a-GeSbTe (atomic ratio Ge:Sb:Te = 32:34:34) by r2SCAN+rVV10 (remark: a learned potential made the glass) → volumetric mass density 5.73 g cm⁻³
a-In<sub>19.1</sub>Zn<sub>14.9</sub>Sn<sub>7.5</sub>O<sub>58.5</sub> by r2SCAN+rVV10 (remark: a learned potential made the glass) → mass per unit volume 6.522 g cm⁻³, E-modulus 105.236 GPa, ⟨CN_cation⟩ 5.225, avg. bond length 2.097 Å, formation energy -1.712 eV/atom
a-Hf<sub>27.9</sub>Ba<sub>4.2</sub>Al<sub>3.2</sub>O<sub>64.7</sub> by r2SCAN+rVV10 (remark: a learned potential made the glass) → mass per unit volume 8.264 g cm⁻³, E-modulus 117.032 GPa, ⟨CN_cation⟩ 6.302, avg. bond length 2.197 Å, formation energy -3.642 eV/atom
a-Si<sub>17.6</sub>Al<sub>11.9</sub>Mg<sub>8.8</sub>O<sub>61.8</sub> by r2SCAN+rVV10 (remark: a learned potential made the glass) → volumetric mass density 2.68 g cm⁻³
a-Si<sub>28.5</sub>La<sub>5.8</sub>O<sub>65.7</sub> by r2SCAN+rVV10 (remark: a learned potential made the glass) → mass per unit volume 3.025 g cm⁻³, E-modulus 67.580 GPa, ⟨CN_cation⟩ 4.440, avg. bond length 1.845 Å, formation energy -3.113 eV/atom
amorphous Al51Mg29Y20 oxynitride with 23% N by r2SCAN+rVV10 (remark: a learned potential made the glass) → volumetric mass density 3.52 g cm⁻³
a-GeSbTe (atomic ratio Ge:Sb:Te = 21:37:42) by r2SCAN+rVV10 (remark: a learned potential made the glass) → mass per unit volume 5.787 g cm⁻³, E-modulus 25.308 GPa, mean number of nearest neighbours 2.957, avg. bond length 2.804 Å, formation energy 0.061 eV/atom
a-Hf<sub>33.7</sub>Zr<sub>3.3</sub>O<sub>40.9</sub>N<sub>22</sub> by r2SCAN+rVV10 (remark: a learned potential made the glass) → mass per unit volume 9.595 g cm⁻³, E-modulus 166.239 GPa, ⟨CN_cation⟩ 6.095, avg. bond length 2.132 Å, formation energy -2.981 eV/atom